Simulation summary

- (111) face of TiN with NH filling all positions of the missing next nitrogen layer, surface N atom (bonded to 3 Ti, and to Ti of the adsorbate; 0.1 Å above the adsorbate-free surface's top heavy atom) beside the adsorbed product of the step N-H* + Ti(OiPr)4 → N-Ti(OiPr)3* + iPrOH, coverage 1.08 per nm²: RPBE ΔSCF on r²SCAN+rVV10 geometries (remark: its lab check passed, but had no case like this; an idealized termination; the product may have lower forms; the hole is probably overscreened in this small cell) N 1s binding energy (referenced to the Fermi level, calibrated to one measured line) 396.23 eV, ΔBE(N 1s) vs. the substrate peak -0.99 eV
- clean β-Si3N4(0001) slab, surface N atom (bonded to 3 Si; 0.4 Å below the adsorbate-free surface's top heavy atom; N-Si 1.73 to 1.93 Å) beside reacted MoF6 (split into F3Mo (on N) and 3 × F (on Si)), coverage 0.67 per nm²: PBEsol ΔSCF on r²SCAN+rVV10 geometries (remark: its lab check passed, but had no case like this; the surface is metastable, as it has a lower form; other products may be lower) N 1s binding energy (referenced to the vacuum level of the adsorbate-free surface, calibrated to one measured line) 402.86 eV, ΔBE(N 1s) vs. the substrate peak 0.05 eV